r2SCAN+SOC predicts that substitutional Ga on the In site in Sc2InAlC (scandium indium aluminum carbide) [P4/mmm] (1 out of 6) (remark: doubtful: it includes the strain energy of another functional's geometry) has a substitution energy of -0.16 eV. r2SCAN+D3(BJ)-ATM predicts that substitutional Sc on the vanadium site in Ta2VO6 (tantalum vanadium oxide) [P4_2/mnm] (1 out of 4) (remark: not the ground state; doubtful: it includes the strain energy of another functional's geometry) has a substitution energy of -2.45 eV. MS-PBEl gives substitutional As on the N site in pyrite-type palladium pernitride [Pa-3] (1 out of 32) (remark: doubtful: it includes the strain energy of another functional's geometry) a substitution energy of 0.20 eV. MS0 predicts that substitutional Te on the S site (site 2 of 3) in Ta2PdS6 (tantalum palladium sulfide) [C2/m] (1 out of 18) (remark: doubtful: it includes the strain energy of another functional's geometry) has a substitution energy of 0.90 eV.